First-principles data

1. CoPdPt (C2/m): DFT-r2SCAN avg. Bader vol. (Co) 10.4 Å3, avg. Bader vol. (Pd) 14.5 Å3, avg. Bader vol. (Pt) 16.9 Å3
2. C9H16B10N2 (P-1): r²SCAN+rVV10 avg. Bader vol. (C) 10.8 Å3, avg. Bader vol. (H) 9.0 Å3, avg. Bader vol. (B) 5.4 Å3, avg. Bader vol. (N) 14.7 Å3
3. RbCr(C2O4)2·2H2O (C2/m): r²SCAN+U avg. Bader vol. (Rb) 27.3 Å3, avg. Bader vol. (Cr) 7.8 Å3, avg. Bader vol. (H) 1.5 Å3, avg. Bader vol. (C) 5.4 Å3, avg. Bader vol. (O) 16.8 Å3
4. Sr₃Pu₂HfAs₆ (C2/m): r²SCAN+rVV10 avg. Bader vol. (Sr) 19.5 Å3, avg. Bader vol. (Pu) 21.1 Å3, avg. Bader vol. (Hf) 15.0 Å3, avg. Bader vol. (As) 34.0 Å3
5. PSe (P2₁/c): r²SCAN+rVV10 avg. Bader vol. (P) 21.9 Å3, avg. Bader vol. (Se) 30.9 Å3
6. GaSbO₃ (Cc): DFT-r2SCAN avg. Bader vol. (Ga) 9.1 Å3, avg. Bader vol. (Sb) 20.4 Å3, avg. Bader vol. (O) 14.9 Å3
7. Nb₅Pt (Cmmm): DFT-r2SCAN avg. Bader vol. (Nb) 16.4 Å3, avg. Bader vol. (Pt) 22.9 Å3
8. CsIn₂PuBr₆ (P1): r²SCAN+U avg. Bader vol. (Cs) 40.7 Å3, avg. Bader vol. (In) 34.5 Å3, avg. Bader vol. (Pu) 22.0 Å3, avg. Bader vol. (Br) 42.7 Å3
9. Sc4Pt2Au (R-3m): DFT-r2SCAN avg. Bader vol. (Sc) 11.6 Å3, avg. Bader vol. (Pt) 34.1 Å3, avg. Bader vol. (Au) 25.3 Å3
10. ZnCoI₄ (I4₁/a): r²SCAN+U+rVV10 avg. Bader vol. (Zn) 15.6 Å3, avg. Bader vol. (Co) 15.4 Å3, avg. Bader vol. (I) 45.8 Å3
11. Ca₂Ag₃Al₅ (P4̄m2): DFT-r2SCAN avg. Bader vol. (Ca) 14.7 Å3, avg. Bader vol. (Ag) 26.4 Å3, avg. Bader vol. (Al) 19.9 Å3
12. Zr₆PdGe₂ (P6̄2m): DFT-r2SCAN avg. Bader vol. (Zr) 17.7 Å3, avg. Bader vol. (Pd) 25.2 Å3, avg. Bader vol. (Ge) 25.8 Å3
13. GaPSe₄ (P2₁/c): r²SCAN+rVV10 avg. Bader vol. (Ga) 14.2 Å3, avg. Bader vol. (P) 15.1 Å3, avg. Bader vol. (Se) 32.3 Å3
14. Na₂Ni₂NpTe₄ (C2/m): r²SCAN+rVV10 avg. Bader vol. (Na) 10.5 Å3, avg. Bader vol. (Ni) 14.9 Å3, avg. Bader vol. (Np) 22.0 Å3, avg. Bader vol. (Te) 41.2 Å3
15. FrCoCl₃ (P6₃/mmc): r²SCAN+U+rVV10 avg. Bader vol. (Fr) 39.9 Å3, avg. Bader vol. (Co) 10.4 Å3, avg. Bader vol. (Cl) 28.7 Å3
16. Zn₂Al₂S₅ (P2₁): DFT-r2SCAN avg. Bader vol. (Zn) 13.1 Å3, avg. Bader vol. (Al) 5.2 Å3, avg. Bader vol. (S) 30.1 Å3
17. AgCu2PS4 (I-42m): DFT-r2SCAN avg. Bader vol. (Ag) 20.4 Å3, avg. Bader vol. (Cu) 13.5 Å3, avg. Bader vol. (P) 11.3 Å3, avg. Bader vol. (S) 22.2 Å3
18. Ir₃Sn₇ (Im3̄m): DFT-r2SCAN avg. Bader vol. (Ir) 22.5 Å3, avg. Bader vol. (Sn) 20.3 Å3
19. Sr₈AsP₃I₄ (R3̄m): r²SCAN+rVV10 avg. Bader vol. (Sr) 20.8 Å3, avg. Bader vol. (As) 45.8 Å3, avg. Bader vol. (P) 43.6 Å3, avg. Bader vol. (I) 52.0 Å3
20. Tl₂Mn₃Br₈ (C2/m): r²SCAN+U+rVV10 avg. Bader vol. (Tl) 33.3 Å3, avg. Bader vol. (Mn) 12.3 Å3, avg. Bader vol. (Br) 36.3 Å3
21. Eu(OH)₂·H₂O (P2₁/m): DFT-r2SCAN avg. Bader vol. (Eu) 18.0 Å3, avg. Bader vol. (O) 15.7 Å3, avg. Bader vol. (H) 2.4 Å3
22. Ag3CrF8 (C222): r²SCAN+U avg. Bader vol. (Ag) 18.4 Å3, avg. Bader vol. (Cr) 7.2 Å3, avg. Bader vol. (F) 15.0 Å3
23. La2Pt4GeSi3 (P-4m2): DFT-r2SCAN avg. Bader vol. (La) 20.1 Å3, avg. Bader vol. (Pt) 23.0 Å3, avg. Bader vol. (Ge) 14.6 Å3, avg. Bader vol. (Si) 13.0 Å3
24. Sc₃Sn₅ (Fddd): DFT-r2SCAN avg. Bader vol. (Sc) 13.6 Å3, avg. Bader vol. (Sn) 31.3 Å3